Formula, Symmetry, Case, Functional, "S vibrational energy ħω (lowest of three modes, frozen host lattice) [meV]", Second-lowest of the three local vibrational mode energies of S (host atoms fixed) [meV], Highest vibrational mode energy ħω of S (host atoms fixed) [meV]
Ta, "Im3̄m, #229", "S–vacancy complex, S next to 5 Ta", DFT (r2SCAN), 22, 29, 29
Al, "Fm3̄m, #225", "interstitial S (Sᵢ), most stable site, S next to 4 Al", DFT (r2SCAN), 42, 42, 42